amorphous 1:4:1 indium-gallium-zinc oxide, O atom (neighbours Ga at 1.80 Å (which has 3 O), Ga at 1.95 Å (5 O), Zn at 1.95 Å (4 O); 2.7 Å from the defect) at an O vacancy (charge +2; the missing O was bonded to 1 In, 1 Ga and 1 Zn; nearest metals Ga at 2.4 Å, Zn at 2.6 Å, In at 2.6 Å, Ga at 2.8 Å and Ga at 2.9 Å) | LAK ΔSCF on r2SCAN geometries (remark: not checked against measurements; a learned potential made the glass; without the cell's charged background, about 0.2 eV higher per unit of positive charge) | O 1s XPS binding energy shift vs. the mean over O atoms in the defect-free film: 0.82 eV
amorphous ternary oxide containing indium and zinc in a mole ratio of 1 to 2, O atom (neighbours Zn at 1.91 Å (which has 4 O), In at 2.09 Å (5 O), In at 2.21 Å (5 O), In at 2.46 Å (5 O); 2.91 Å from the defect) at an O vacancy holding one H (charge +1; as H on metal; the missing O was bonded to 3 In and 2 Zn; nearest metals Zn at 1.9 Å, In at 2.1 Å, In at 2.5 Å, In at 2.7 Å and Zn at 2.7 Å) | HSE06 ΔSCF on r2SCAN geometries (remark: not checked against measurements; a learned potential made the glass; without the cell's charged background, about 0.2 eV higher per unit of positive charge) | O 1s XPS binding energy shift vs. the mean over O atoms in the defect-free film: 0.12 eV
amorphous La₂O₃ on an amorphous HfO₂ substrate, O atom (bonded to 4 La at 2.30 to 3.02 Å; 2.8 Å from the defect's centre; 3.0 Å into the amorphous La2O3 from the interface) at an O vacancy (charge 0; 3.5 Å into the amorphous La2O3 from the interface) in a stack | HSE06 ΔSCF (remark: atoms' shifts narrowly missed their lab check; one small model of the interface; includes a wider rearrangement of the stack; atoms move off their sites; the atoms were relaxed in a higher electronic state) | O 1s binding energy shift relative to the average inside the defect-free amorphous La₂O₃: -0.11 eV
Al₂O₃ film on (0001)-oriented 4H-SiC, O atom (bonded to 3 Al at 1.80 to 1.87 Å; 2.6 Å from the defect's centre; 2.8 Å into the amorphous Al2O3 from the interface at the Si face (0001) of 4H-SiC) at interstitial H (charge -1; 2.8 Å into the amorphous Al2O3 from the interface at the Si face (0001) of 4H-SiC) in a stack | r2SCAN ΔSCF on HSE06 geometries (remark: atoms' shifts narrowly missed their lab check; one small model of the interface; includes a wider rearrangement of the stack; atoms move off their sites) | O 1s binding energy shift relative to the average inside the defect-free amorphous Al₂O₃: -1.54 eV
bare (10-10) facet of hexagonal wurtzite ZnO, O atom (bonded to H and C, and to Zn of the surface; donating an H bond to O) of intact adsorbed EtOH, coverage 0.75 per nm² | HSE06 ΔSCF on r2SCAN+rVV10 geometries (remark: not checked against measurements) | O 1s core-electron binding-energy shift with respect to O bonded to H and C in gaseous C2H5OH: -0.84 eV
amorphous ternary oxide containing indium and zinc in a mole ratio of 2 to 1, O atom (neighbours Zn at 1.98 Å (which has 4 O), In at 2.11 Å (5 O), In at 2.16 Å (5 O), In at 2.22 Å (5 O)), defect-free, quenched sample 4 | LAK ΔSCF on r2SCAN geometries (remark: not checked against measurements; a learned potential made the glass) | O 1s XPS binding energy shift vs. the mean over O atoms in the defect-free film: 0.58 eV
SiO₂/Si₀.₇₅Ge₀.₂₅(110) strained to Si, O atom (bonded to 2 Si at 1.62 Å with an angle of 132°; 3.3 Å from the defect's centre; 2.4 Å into the amorphous SiO2 from the interface) at a Si dangling bond (backed by three Si, a centre of the Pb family) with added F (charge 0; 0.1 Å into the Si0.75Ge0.25 from the interface) in a stack | r2SCAN ΔSCF on HSE06 geometries (remark: atoms' shifts narrowly missed their lab check; one small model of the interface) | O 1s binding energy shift relative to the average inside the defect-free amorphous SiO₂: -0.37 eV
aminated monoclinic HfO2(001), with 3.8 bridging NH2 and 3.8 bridging OH per nm², O atom (bonded to Ru, and to Hf of the surface) of intact adsorbed RuO4, coverage 0.95 per nm² | PBEsol ΔSCF on r2SCAN+rVV10 geometries (remark: not checked against measurements; the surface is metastable, as it has a lower form; less sure, as electrons probably drifted into a level that the hole pulls down) | O 1s binding energy minus that of O bonded to Ru in gaseous RuO₄: -2.72 eV
bare anatase TiO2(101), O atom (bonded to C and Al, and to Ti of the surface) of intact adsorbed AlMe2(OiPr), coverage 0.86 per nm² | HSE06 ΔSCF on r2SCAN+rVV10 geometries (remark: not checked against measurements) | O 1s CLS vs. the central O of C–O–Al in gaseous Me2AlOiPr: 0.06 eV
InGaZnO₄ in a low-density amorphous state at 5.24 g/cm³, O atom (neighbours Ga at 1.84 Å (which has 4 O), Zn at 1.99 Å (4 O), In at 2.11 Å (5 O), In at 2.61 Å (4 O); 3.28 Å from the defect) at an O vacancy with one H 2.6 Å away (charge -1; as H on metal; the missing O was bonded to 2 In and 2 Zn; the metals nearest to the vacant site are In at 1.6 Å, In at 2.0 Å, Zn at 2.2 Å, Zn at 2.3 Å and Ga at 3.4 Å) | LAK ΔSCF on r2SCAN geometries (remark: not checked against measurements; a learned potential made the glass; metals trap two of the electrons, and in HSE06 such forms are almost never as stable as charge +1; without the cell's charged background, about 0.2 eV higher per unit of positive charge) | O 1s XPS binding energy shift vs. the mean over O atoms in the defect-free film: -0.47 eV
cubic yttrium oxide (Ia-3), native oxygen interstitial paired with substitutional aluminum on the yttrium site, charge 0, on the Y site with 6 O at 2.25 to 2.33 Å, atom: O with 1 O at 1.49 Å, 1 Al at 1.92 Å and 2 Y at 2.46 to 2.61 Å, part of the defect | PBEsol ΔSCF on r2SCAN geometries (remark: such values missed their lab check) | O 1s core-level shift relative to the perfect crystal: 2.54 eV
amorphous 3:1:1 indium-gallium-zinc oxide, O atom (of a hydroxyl; neighbours Ga at 1.93 Å (which has 3 O), In at 2.27 Å (6 O), Zn at 2.28 Å (5 O); H at 1.004 Å; 1.0 Å from the defect) at interstitial H (charge -1; as a hydroxyl; nearest metals Zn at 2.5 Å, In at 2.6 Å, In at 2.6 Å, Ga at 2.6 Å and In at 2.9 Å) | r2SCAN ΔSCF (remark: a learned potential made the glass; metals trap two of the electrons, and in HSE06 such forms are almost never as stable as charge +1; includes a lasting rearrangement of the glass; without the cell's charged background, about 0.2 eV higher per unit of positive charge) | O 1s XPS binding energy shift vs. the mean over O atoms in the defect-free film: 0.82 eV